* Ge3C in P-3m1, No. 164, cell parameters taken from Si3C: HSE12s calculated band gap 0.00 eV
* ScC3O6H3 in R3m, No. 160: HSE06 calculated band gap 5.38 eV